Computed values

InGaSc2N4 [P3m1], neutral Ga-on-In antisite defect, 32-atom cell, from the pure elements by MACE-MPA-0 (machine-learned potential) → formation energy -1.09 eV